DFT results

PET-MAD-S 1.6 (machine-learned potential) predicts that AgCdAlTe3 (space group Cm) (remark: without LO-TO splitting) has a maximum zone-center phonon frequency (no LO-TO splitting) of 323 cm-1.